Computed values

## SrGa2 (space group P6/mmm)
DFT-PBE results
resistivity–mean free path product in the basal plane: 17.19 10⁻¹⁶ Ω m²
ρλ along the c-axis: 34.05 10⁻¹⁶ Ω m²

## Te₂SO₉ (space group Cmmm)
SevenNet-0 (machine-learned potential) results
remark: without LO-TO splitting
ω_max(Γ): 850 cm-1

## SnGeCO (space group P3m1)
DFT-r2SCAN results
mass density: 5.907 g/cc
average nearest-neighbor distance: 2.100 Å
length of lattice vector a: 3.684 Å
cell length c: 5.245 Å
mean Sn-site bond distance (CN = 4): 2.208 Å

## InAl7N8 (space group P3m1), +1% biaxial strain in the (10-10) plane
DFT-PBEsol results
electron band mass: 0.45 m₀